Relaxed structures from a DFT study of Rh(acac)(cod) adsorbed on Rh(211) precovered with 5.6 CH3 per nm²

They can include metastable forms and reference structures, such as a clean host or a free molecule. Learned potentials proposed many of the starting structures, and made any amorphous part.

A slab (C23H49O2Rh121), relaxed in rev-vdW-DF2 with the first 60 atoms held:
195
Lattice="13.4753 0 0 -2.6951 13.2031 0 0 0 30" pbc="T T F"
Rh 6.738 0 6
Rh -0.27 1.32 6
Rh 6.199 2.641 6
Rh -0.808 3.961 6
Rh 5.66 5.281 6
Rh -1.347 6.601 6
Rh 5.121 7.922 6
Rh -1.887 9.242 6
Rh 4.582 10.562 6
Rh -2.426 11.883 6
Rh 2.156 0.44 6.778
Rh 8.624 1.76 6.778
Rh 1.617 3.081 6.778
Rh 8.085 4.401 6.778
Rh 1.078 5.721 6.778
Rh 7.546 7.042 6.778
Rh 0.539 8.362 6.778
Rh 7.007 9.682 6.778
Rh 0 11.002 6.778
Rh 6.468 12.323 6.778
Rh 11.05 0.88 7.556
Rh 4.043 2.2 7.556
Rh 10.511 3.521 7.556
Rh 3.504 4.841 7.556
Rh 9.972 6.161 7.556
Rh 2.965 7.482 7.556
Rh 9.433 8.802 7.556
Rh 2.426 10.122 7.556
Rh 8.894 11.443 7.556
Rh 1.887 12.763 7.556
Rh 0 0 8.334
Rh 6.468 1.32 8.334
Rh -0.539 2.641 8.334
Rh 5.929 3.961 8.334
Rh -1.078 5.281 8.334
Rh 5.39 6.601 8.334
Rh -1.617 7.922 8.334
Rh 4.851 9.242 8.334
Rh -2.156 10.562 8.334
Rh 4.312 11.883 8.334
Rh 8.894 0.44 9.112
Rh 1.887 1.76 9.112
Rh 8.355 3.081 9.112
Rh 1.347 4.401 9.112
Rh 7.816 5.721 9.112
Rh 0.808 7.042 9.112
Rh 7.277 8.362 9.112
Rh 0.27 9.682 9.112
Rh 6.738 11.002 9.112
Rh -0.269 12.323 9.112
Rh 4.312 0.88 9.89
Rh 10.78 2.2 9.89
Rh 3.773 3.521 9.89
Rh 10.241 4.841 9.89
Rh 3.234 6.161 9.89
Rh 9.702 7.482 9.89
Rh 2.695 8.802 9.89
Rh 9.163 10.122 9.89
Rh 2.156 11.443 9.89
Rh 8.624 12.763 9.89
Rh 13.194 1.323 10.645
Rh 6.183 2.638 10.649
Rh 12.115 6.603 10.645
Rh 5.117 7.927 10.646
Rh 11.581 9.244 10.636
Rh 11.034 11.882 10.643
Rh 4.028 13.188 10.649
Rh 12.644 3.965 10.665
Rh 5.641 5.281 10.662
Rh 4.571 10.558 10.658
Rh 2.133 0.441 11.398
Rh 8.608 1.745 11.41
Rh 1.58 3.085 11.406
Rh 8.069 4.397 11.407
Rh 1.065 5.724 11.405
Rh 7.512 7.028 11.441
Rh 0.517 8.354 11.409
Rh 6.98 9.683 11.438
Rh -0.026 10.999 11.403
Rh 6.443 12.311 11.447
Rh 11.05 0.88 12.192
Rh 4.04 2.216 12.195
Rh 10.519 3.542 12.208
Rh 3.507 4.819 12.21
Rh 9.981 6.172 12.209
Rh 2.956 7.468 12.187
Rh 9.411 8.806 12.177
Rh 2.423 10.113 12.217
Rh 8.895 11.453 12.181
Rh 1.883 12.766 12.214
Rh 13.471 0.012 13.012
Rh 6.454 1.319 12.975
Rh 5.925 3.947 13.02
Rh 12.384 5.295 13.016
Rh 5.363 6.588 13.007
Rh -1.616 7.95 12.981
Rh 4.859 9.248 13.004
Rh -2.158 10.576 13.011
Rh 4.312 11.871 13.008
Rh 12.917 2.647 13.055
Rh 1.845 1.756 13.681
Rh 8.354 3.045 13.667
Rh 1.307 4.433 13.684
Rh 7.791 5.72 13.715
Rh 0.247 9.702 13.684
Rh -0.285 12.334 13.705
Rh 8.837 0.446 13.811
Rh 0.733 7.071 13.8
Rh 7.213 8.326 13.8
Rh 6.734 10.994 13.834
Rh 4.262 0.872 14.445
Rh 3.144 6.184 14.443
Rh 9.72 7.515 14.415
Rh 2.714 8.806 14.442
Rh 9.158 10.076 14.433
Rh 8.636 12.736 14.439
Rh 10.717 2.171 14.49
Rh 3.698 3.513 14.528
Rh 10.152 4.851 14.523
Rh 2.107 11.434 14.45
C 7.84 0.602 15.647
H 7.238 1.515 15.726
H 7.533 5.313 15.651
C 6.582 7.892 15.745
H 4.475 12.938 15.731
H 6.208 6.863 15.818
C 0.093 7.322 15.764
H -0.978 7.558 15.777
H 10.787 11.914 15.83
C 6.507 11.026 15.925
H 12.308 4.842 15.994
C 8.606 5.131 15.95
H 5.77 8.59 15.972
C 9.963 12.613 16.022
H 6.594 3.42 16.145
C 9.932 9.107 16.134
H 5.432 10.845 16.082
H 13.064 0.415 16.202
H 0.103 3.166 16.187
C 3.296 7.267 16.21
O 4.795 1.516 16.348
C 11.279 5.088 16.261
H 0.279 6.368 16.275
H 0.656 8.124 16.256
H 3.288 8.414 16.263
H 10.939 9.496 16.335
H 8.602 0.59 16.434
C 4.554 2.855 16.426
H 7.424 8.033 16.438
H 9.967 7.994 16.352
H 7.099 10.234 16.393
H 6.787 11.993 16.357
C 10.721 1.923 16.548
H 8.581 4.162 16.471
H 2.836 11.541 16.471
H 11.216 6.129 16.599
H 4.284 7.021 16.628
H -0.268 10.224 16.559
C 3.249 3.401 16.669
H 8.86 5.933 16.657
H 10.602 0.875 16.848
C 5.771 3.628 16.839
H 5.577 4.709 16.848
H 11.676 2.306 16.932
H 9.88 2.514 16.941
C 2.041 2.661 16.887
H 2.478 6.937 16.868
H 9.198 9.489 16.867
H 9.346 12.272 16.872
O 1.957 1.399 17.012
C 0.756 3.414 17.041
H 3.212 4.447 16.984
H 10.894 4.422 17.04
H 0.914 4.499 17.057
Rh 3.54 0.098 17.244
H 1.877 9.524 17.168
C 2.192 11.629 17.381
H -1.493 12.088 17.449
C -0.025 10.447 17.616
C 1.497 10.344 17.793
H 6.083 3.308 17.851
C -0.532 11.834 17.908
H 6.08 0.108 17.963
H 0.241 3.093 17.959
H -0.551 9.686 18.225
C 2.561 12.657 18.275
H 1.767 10.085 18.828
C -0.127 12.638 19
H 1.894 0.257 19.269
C 2.282 12.644 19.763
H 5.142 0.464 20.138
C 0.841 12.211 20.093
H 0.78 11.123 20.245
H 3.019 12.003 20.285
H 0.532 12.669 21.044

A slab (C23H49O2Rh121), relaxed in rev-vdW-DF2 with the first 60 atoms held:
195
Lattice="13.4753 0 0 -2.6951 13.2031 0 0 0 30" pbc="T T F"
Rh 6.738 0 6
Rh -0.27 1.32 6
Rh 6.199 2.641 6
Rh -0.808 3.961 6
Rh 5.66 5.281 6
Rh -1.347 6.601 6
Rh 5.121 7.922 6
Rh -1.887 9.242 6
Rh 4.582 10.562 6
Rh -2.426 11.883 6
Rh 2.156 0.44 6.778
Rh 8.624 1.76 6.778
Rh 1.617 3.081 6.778
Rh 8.085 4.401 6.778
Rh 1.078 5.721 6.778
Rh 7.546 7.042 6.778
Rh 0.539 8.362 6.778
Rh 7.007 9.682 6.778
Rh 0 11.002 6.778
Rh 6.468 12.323 6.778
Rh 11.05 0.88 7.556
Rh 4.043 2.2 7.556
Rh 10.511 3.521 7.556
Rh 3.504 4.841 7.556
Rh 9.972 6.161 7.556
Rh 2.965 7.482 7.556
Rh 9.433 8.802 7.556
Rh 2.426 10.122 7.556
Rh 8.894 11.443 7.556
Rh 1.887 12.763 7.556
Rh 0 0 8.334
Rh 6.468 1.32 8.334
Rh -0.539 2.641 8.334
Rh 5.929 3.961 8.334
Rh -1.078 5.281 8.334
Rh 5.39 6.601 8.334
Rh -1.617 7.922 8.334
Rh 4.851 9.242 8.334
Rh -2.156 10.562 8.334
Rh 4.312 11.883 8.334
Rh 8.894 0.44 9.112
Rh 1.887 1.76 9.112
Rh 8.355 3.081 9.112
Rh 1.347 4.401 9.112
Rh 7.816 5.721 9.112
Rh 0.808 7.042 9.112
Rh 7.277 8.362 9.112
Rh 0.27 9.682 9.112
Rh 6.738 11.002 9.112
Rh -0.269 12.323 9.112
Rh 4.312 0.88 9.89
Rh 10.78 2.2 9.89
Rh 3.773 3.521 9.89
Rh 10.241 4.841 9.89
Rh 3.234 6.161 9.89
Rh 9.702 7.482 9.89
Rh 2.695 8.802 9.89
Rh 9.163 10.122 9.89
Rh 2.156 11.443 9.89
Rh 8.624 12.763 9.89
Rh 6.195 2.636 10.642
Rh 5.642 5.279 10.65
Rh 12.114 6.599 10.639
Rh 5.117 7.927 10.641
Rh 11.581 9.246 10.642
Rh 11.037 11.881 10.648
Rh 13.199 1.317 10.651
Rh 12.657 3.957 10.656
Rh 4.57 10.559 10.656
Rh 4.036 13.193 10.653
Rh 2.132 0.433 11.425
Rh 8.609 1.745 11.434
Rh 8.077 4.389 11.413
Rh 1.047 5.715 11.414
Rh 7.514 7.038 11.415
Rh 0.515 8.357 11.408
Rh 6.982 9.685 11.441
Rh -0.017 11.006 11.409
Rh 1.589 3.044 11.465
Rh 6.445 12.311 11.456
Rh 11.044 0.885 12.202
Rh 4.037 2.216 12.183
Rh 10.518 3.508 12.201
Rh 3.501 4.829 12.18
Rh 9.974 6.176 12.186
Rh 2.946 7.475 12.182
Rh 9.416 8.815 12.182
Rh 2.425 10.112 12.218
Rh 8.897 11.452 12.188
Rh 1.888 12.771 12.235
Rh 13.456 0.001 13.022
Rh 6.472 1.339 12.964
Rh 12.896 2.638 13.022
Rh 5.922 3.966 12.986
Rh 12.371 5.285 13.025
Rh 5.361 6.588 12.994
Rh -1.614 7.943 12.983
Rh 4.857 9.236 13.002
Rh -2.151 10.579 13.028
Rh 4.309 11.858 12.997
Rh 1.312 4.449 13.675
Rh 7.799 5.717 13.672
Rh 0.25 9.684 13.688
Rh -0.277 12.316 13.713
Rh 8.829 0.427 13.81
Rh 8.339 3.116 13.779
Rh 0.729 7.054 13.806
Rh 7.228 8.293 13.787
Rh 6.73 10.955 13.84
Rh 1.813 1.768 13.867
Rh 4.39 0.94 14.443
Rh 3.153 6.191 14.431
Rh 9.725 7.48 14.409
Rh 2.706 8.794 14.435
Rh 9.165 10.067 14.446
Rh 10.686 2.164 14.525
Rh 3.736 3.577 14.478
Rh 10.226 4.869 14.458
Rh 2.097 11.433 14.49
Rh 8.577 12.717 14.454
C 7.69 0.279 15.569
H 6.923 1.059 15.627
H 6.436 3.424 15.557
H 4.512 12.496 15.606
C 7.519 3.558 15.651
H 6.466 6.464 15.713
C 6.759 7.528 15.692
C 0.032 7.018 15.763
H -0.985 7.428 15.785
H 12.989 2.305 15.86
C 6.361 10.717 15.896
O 1.729 0.988 15.977
C 1.654 2.318 16.035
H 7.731 4.574 16.023
H 5.893 8.135 15.978
H 5.314 10.385 15.975
H 0.019 5.977 16.115
C 9.849 8.999 16.145
H 0.206 3.913 16.185
C 3.348 7.23 16.208
H 7.946 2.819 16.341
H 3.29 8.372 16.273
H 2.796 10.99 16.29
C 9.426 12.534 16.32
H 12.86 0.135 16.436
H 8.4 0.389 16.399
O 4.616 1.645 16.426
C 0.298 2.84 16.41
C 2.763 3.211 16.356
C 10.718 5.202 16.441
H 0.691 7.619 16.399
H 7.59 7.691 16.389
H 9.84 7.884 16.353
H 10.85 9.361 16.41
H -0.467 9.789 16.355
H 7.023 9.973 16.35
H 6.499 11.682 16.392
H 9.912 11.563 16.469
Rh 0.635 12.94 16.527
C 10.46 2.018 16.593
C 4.12 2.862 16.634
H 11.098 6.208 16.646
H 4.353 7.005 16.592
H 11.487 4.466 16.707
H 2.437 4.165 16.78
H 9.082 9.382 16.842
H -1.688 11.778 16.811
H 10.019 1.054 16.863
H 9.801 2.829 16.917
H 2.561 6.851 16.879
H 9.795 5.016 17.015
C 1.98 11.282 17.02
H 8.59 12.642 17.028
H 11.433 2.112 17.091
H 1.621 9.174 17.17
C -0.266 10.196 17.365
C -0.763 11.619 17.371
H 3.12 13.052 17.389
H 0.148 2.693 17.498
H 4.656 4.771 17.507
H 5.951 3.535 17.576
C 4.871 3.701 17.639
C 1.24 10.1 17.618
C 2.279 12.453 17.755
H -0.833 9.567 18.079
C -0.448 12.599 18.354
H 1.535 0.222 18.461
H 4.537 3.407 18.651
H 1.469 10.035 18.694
C 1.923 12.708 19.203
H 4.78 0.58 19.384
C 0.464 12.354 19.544
H 0.378 11.308 19.875
H 2.636 12.175 19.862
H 0.133 12.971 20.393

A slab (C23H49O2Rh121), relaxed in rev-vdW-DF2 with the first 60 atoms held:
195
Lattice="13.4753 0 0 -2.6951 13.2031 0 0 0 30" pbc="T T F"
Rh 6.738 0 6
Rh -0.27 1.32 6
Rh 6.199 2.641 6
Rh -0.808 3.961 6
Rh 5.66 5.281 6
Rh -1.347 6.601 6
Rh 5.121 7.922 6
Rh -1.887 9.242 6
Rh 4.582 10.562 6
Rh -2.426 11.883 6
Rh 2.156 0.44 6.778
Rh 8.624 1.76 6.778
Rh 1.617 3.081 6.778
Rh 8.085 4.401 6.778
Rh 1.078 5.721 6.778
Rh 7.546 7.042 6.778
Rh 0.539 8.362 6.778
Rh 7.007 9.682 6.778
Rh 0 11.002 6.778
Rh 6.468 12.323 6.778
Rh 11.05 0.88 7.556
Rh 4.043 2.2 7.556
Rh 10.511 3.521 7.556
Rh 3.504 4.841 7.556
Rh 9.972 6.161 7.556
Rh 2.965 7.482 7.556
Rh 9.433 8.802 7.556
Rh 2.426 10.122 7.556
Rh 8.894 11.443 7.556
Rh 1.887 12.763 7.556
Rh 0 0 8.334
Rh 6.468 1.32 8.334
Rh -0.539 2.641 8.334
Rh 5.929 3.961 8.334
Rh -1.078 5.281 8.334
Rh 5.39 6.601 8.334
Rh -1.617 7.922 8.334
Rh 4.851 9.242 8.334
Rh -2.156 10.562 8.334
Rh 4.312 11.883 8.334
Rh 8.894 0.44 9.112
Rh 1.887 1.76 9.112
Rh 8.355 3.081 9.112
Rh 1.347 4.401 9.112
Rh 7.816 5.721 9.112
Rh 0.808 7.042 9.112
Rh 7.277 8.362 9.112
Rh 0.27 9.682 9.112
Rh 6.738 11.002 9.112
Rh -0.269 12.323 9.112
Rh 4.312 0.88 9.89
Rh 10.78 2.2 9.89
Rh 3.773 3.521 9.89
Rh 10.241 4.841 9.89
Rh 3.234 6.161 9.89
Rh 9.702 7.482 9.89
Rh 2.695 8.802 9.89
Rh 9.163 10.122 9.89
Rh 2.156 11.443 9.89
Rh 8.624 12.763 9.89
Rh 13.191 1.312 10.633
Rh 6.182 2.639 10.642
Rh 12.649 3.965 10.644
Rh 12.105 6.606 10.642
Rh 5.115 7.931 10.643
Rh 4.031 13.189 10.646
Rh 5.639 5.284 10.657
Rh 11.577 9.249 10.651
Rh 4.57 10.564 10.657
Rh 11.037 11.872 10.658
Rh 2.132 0.429 11.416
Rh 8.601 1.746 11.406
Rh 1.59 3.081 11.399
Rh 8.071 4.391 11.425
Rh 1.051 5.726 11.409
Rh 7.509 7.047 11.424
Rh 0.513 8.356 11.412
Rh 6.979 9.69 11.442
Rh -0.023 10.995 11.4
Rh 6.446 12.307 11.443
Rh 11.05 0.89 12.184
Rh 4.039 2.213 12.185
Rh 10.516 3.535 12.189
Rh 3.502 4.82 12.199
Rh 9.964 6.166 12.22
Rh 2.944 7.472 12.187
Rh 9.418 8.818 12.2
Rh 2.426 10.114 12.22
Rh 8.901 11.441 12.199
Rh 1.875 12.762 12.24
Rh 13.455 0.035 13.005
Rh 6.462 1.325 12.966
Rh -0.525 2.656 12.983
Rh 5.917 3.969 13.015
Rh 12.371 5.295 12.991
Rh 5.344 6.599 13.001
Rh 11.847 7.937 12.98
Rh 4.852 9.256 12.996
Rh 4.308 11.893 13.011
Rh -2.152 10.591 13.142
Rh 1.857 1.781 13.686
Rh 8.313 3.083 13.709
Rh 1.307 4.425 13.681
Rh 7.777 5.714 13.671
Rh 0.282 9.661 13.689
Rh 8.883 0.484 13.755
Rh 0.702 7.039 13.833
Rh 7.194 8.325 13.801
Rh 6.709 11.029 13.835
Rh -0.261 12.373 13.757
Rh 10.855 2.203 14.44
Rh 3.131 6.175 14.438
Rh 9.676 7.48 14.426
Rh 2.697 8.781 14.436
Rh 4.371 0.914 14.463
Rh 3.71 3.544 14.505
Rh 9.082 10.055 14.473
Rh 2.12 11.45 14.491
Rh 8.595 12.772 14.46
Rh 10.143 4.841 14.592
C -1.508 11.065 15.115
C 8.33 1.482 15.548
H -0.912 11.991 15.486
H 7.873 2.513 15.605
H 12.146 2.926 15.649
H -1.008 10.205 15.605
H 10.99 11.246 15.595
C 6.538 7.85 15.728
H 6.257 6.788 15.796
H -1.156 7.032 15.761
C -0.056 7.062 15.777
H 7.501 0.827 15.853
C 11.447 3.804 15.915
H 5.657 8.475 15.913
H 5.145 10.661 15.914
C 6.16 11.082 15.864
H 12.195 4.612 15.965
H 6.51 4.03 16.051
C 3.218 7.231 16.222
C 9.706 8.963 16.193
H 2.794 10.782 16.193
H 6.166 12.11 16.246
H 9.149 1.464 16.287
O 5.068 1.697 16.251
H 0.339 6.181 16.306
H 0.286 7.979 16.285
H 3.149 8.374 16.286
H 12.995 0.137 16.416
C 4.665 2.968 16.398
C 9.135 5.169 16.421
H 8.22 5.774 16.351
H 9.606 7.853 16.399
H 6.857 10.465 16.446
C 9.246 13.019 16.406
H 7.326 8.074 16.457
H 10.71 9.259 16.521
C 3.286 3.311 16.648
H 4.205 7.022 16.66
O 2.2 1.144 16.771
C 5.748 3.92 16.836
H 8.877 4.178 16.822
H 11.312 0.569 16.909
C 2.189 2.413 16.871
H 11.008 3.616 16.905
H 0.709 3.986 16.901
H 2.398 6.859 16.855
H 8.931 9.4 16.851
H 9.132 12.05 16.919
H 3.755 12.801 16.925
Rh 1.125 13.031 16.891
H 3.11 4.325 17.018
H 5.339 4.915 17.058
H 9.847 5.662 17.101
C 2.306 11.246 17.109
H 0.075 2.334 17.233
C 0.914 3.022 17.385
H 1.693 9.221 17.489
H -0.47 10.003 17.642
C 2.992 12.387 17.593
H 6.238 3.521 17.742
C 1.657 10.193 18
H -1.128 12.263 18.019
C 0.196 10.521 18.349
C -0.092 12.001 18.269
H 1.021 3.203 18.469
H 2.271 10.076 18.909
C 3.162 12.779 19.042
C 0.659 12.986 18.974
H 6.189 0.627 19.055
H 2.849 0.728 19.201
H -0.063 10.129 19.352
H 3.981 12.19 19.498
C 1.857 12.65 19.845
H 1.75 11.634 20.257
H 4.584 0.127 20.71

A slab (C23H49O2Rh121), relaxed in rev-vdW-DF2 with the first 60 atoms held:
195
Lattice="13.4753 0 0 -2.6951 13.2031 0 0 0 30" pbc="T T F"
Rh 6.738 0 6
Rh -0.27 1.32 6
Rh 6.199 2.641 6
Rh -0.808 3.961 6
Rh 5.66 5.281 6
Rh -1.347 6.601 6
Rh 5.121 7.922 6
Rh -1.887 9.242 6
Rh 4.582 10.562 6
Rh -2.426 11.883 6
Rh 2.156 0.44 6.778
Rh 8.624 1.76 6.778
Rh 1.617 3.081 6.778
Rh 8.085 4.401 6.778
Rh 1.078 5.721 6.778
Rh 7.546 7.042 6.778
Rh 0.539 8.362 6.778
Rh 7.007 9.682 6.778
Rh 0 11.002 6.778
Rh 6.468 12.323 6.778
Rh 11.05 0.88 7.556
Rh 4.043 2.2 7.556
Rh 10.511 3.521 7.556
Rh 3.504 4.841 7.556
Rh 9.972 6.161 7.556
Rh 2.965 7.482 7.556
Rh 9.433 8.802 7.556
Rh 2.426 10.122 7.556
Rh 8.894 11.443 7.556
Rh 1.887 12.763 7.556
Rh 0 0 8.334
Rh 6.468 1.32 8.334
Rh -0.539 2.641 8.334
Rh 5.929 3.961 8.334
Rh -1.078 5.281 8.334
Rh 5.39 6.601 8.334
Rh -1.617 7.922 8.334
Rh 4.851 9.242 8.334
Rh -2.156 10.562 8.334
Rh 4.312 11.883 8.334
Rh 8.894 0.44 9.112
Rh 1.887 1.76 9.112
Rh 8.355 3.081 9.112
Rh 1.347 4.401 9.112
Rh 7.816 5.721 9.112
Rh 0.808 7.042 9.112
Rh 7.277 8.362 9.112
Rh 0.27 9.682 9.112
Rh 6.738 11.002 9.112
Rh -0.269 12.323 9.112
Rh 4.312 0.88 9.89
Rh 10.78 2.2 9.89
Rh 3.773 3.521 9.89
Rh 10.241 4.841 9.89
Rh 3.234 6.161 9.89
Rh 9.702 7.482 9.89
Rh 2.695 8.802 9.89
Rh 9.163 10.122 9.89
Rh 2.156 11.443 9.89
Rh 8.624 12.763 9.89
Rh 11.577 9.244 10.649
Rh 11.04 11.881 10.649
Rh 13.193 1.316 10.651
Rh 6.186 2.641 10.652
Rh 12.651 3.959 10.652
Rh 5.648 5.277 10.652
Rh 12.118 6.599 10.653
Rh 5.106 7.917 10.65
Rh 4.565 10.561 10.651
Rh 4.033 13.2 10.657
Rh 2.135 0.433 11.42
Rh 8.594 1.754 11.412
Rh 1.589 3.079 11.418
Rh 8.064 4.402 11.421
Rh 1.052 5.702 11.418
Rh 7.523 7.035 11.418
Rh 0.511 8.357 11.406
Rh 6.977 9.681 11.414
Rh -0.021 11.009 11.42
Rh 6.439 12.309 11.424
Rh 11.046 0.876 12.187
Rh 4.048 2.197 12.19
Rh 10.522 3.525 12.181
Rh 3.485 4.837 12.23
Rh 9.978 6.159 12.187
Rh 2.961 7.479 12.187
Rh 9.437 8.803 12.18
Rh 2.43 10.133 12.179
Rh 8.875 11.441 12.228
Rh 1.888 12.762 12.193
Rh 0.007 -0.001 13.001
Rh 6.465 1.321 13.037
Rh 12.934 2.642 13.013
Rh 5.938 3.963 13.008
Rh 12.377 5.28 13.037
Rh 5.394 6.599 13.003
Rh -1.618 7.926 13.031
Rh 4.838 9.245 13.01
Rh -2.148 10.568 13.004
Rh 4.288 11.883 13.039
Rh 8.856 0.429 13.704
Rh 1.856 1.759 13.684
Rh 8.361 3.08 13.714
Rh 0.762 7.028 13.685
Rh 7.245 8.358 13.678
Rh 0.265 9.675 13.696
Rh 1.305 4.386 13.82
Rh 7.777 5.726 13.821
Rh 6.7 10.979 13.807
Rh -0.304 12.326 13.824
Rh 10.745 2.156 14.446
Rh 3.219 6.159 14.446
Rh 9.651 7.517 14.447
Rh 2.627 8.746 14.441
Rh 9.164 10.127 14.443
Rh 4.263 0.915 14.466
Rh 3.768 3.524 14.452
Rh 10.179 4.833 14.461
Rh 2.093 11.405 14.473
Rh 8.616 12.764 14.451
H 6.117 5.278 15.822
C 7.105 5.762 15.796
C 6.229 10.585 15.799
C -0.994 12.25 15.803
H -0.123 3.721 15.92
C 0.83 4.263 15.85
H 5.157 10.802 15.903
H -1.961 12.77 15.857
C 11.48 1.119 16.135
H 7.019 6.809 16.13
H 6.421 9.529 16.055
H -1.124 11.191 16.072
C 4.226 2.12 16.195
C 3.145 7.679 16.172
C 9.789 8.741 16.16
H 7.024 0.552 16.287
H 4.06 3.251 16.341
H 0.715 5.28 16.255
H 3.309 6.553 16.341
H 9.476 9.834 16.336
H 8.773 0.472 16.417
H 12.489 1.496 16.361
H 1.618 3.728 16.401
C 10.863 5.108 16.386
H 7.808 5.217 16.44
H 11.729 5.786 16.381
H 8.806 13.196 16.358
H 4.065 8.161 16.535
H 10.841 8.69 16.481
H 6.824 11.241 16.453
C 2.224 11.279 16.528
H -0.261 12.723 16.471
H 5.218 1.959 16.66
H 7.581 2.85 16.685
H 3.427 1.654 16.796
H 11.15 4.128 16.795
H 2.279 7.909 16.816
H 9.124 8.176 16.836
H 3.096 10.685 16.838
H 10.732 1.499 16.854
H 1.298 10.819 16.901
H 2.313 12.312 16.901
C 7.854 0.685 17.005
H 10.031 5.535 16.967
C 7.832 2.123 17.474
H 4.627 11.931 17.766
H 5.565 6.725 17.874
C 4.988 12.889 18.161
C 8.454 2.636 18.636
O 6.061 4.306 18.59
H 5.954 12.672 18.641
H 8.611 3.72 18.662
C 5.082 6.43 18.816
C 4.983 4.929 18.894
H 4.107 6.922 18.909
H 9.858 1.035 19.025
Rh 6.379 2.326 18.993
C 6.694 0.219 19.179
H 1.842 1.815 19.243
H 3.006 12.958 19.177
C 3.775 4.339 19.308
H 2.919 5.004 19.417
C 9.33 1.824 19.581
H 5.732 6.777 19.635
O 4.478 2.083 19.708
C 3.574 2.993 19.654
C 2.188 2.522 20.015
H 10.114 2.477 19.993
H 1.47 3.346 20.084
C 7.084 0.896 20.353
C 8.512 1.218 20.742
H 2.217 1.971 20.965
H 9.014 0.318 21.147
H 6.369 0.9 21.186
H 8.473 1.945 21.568
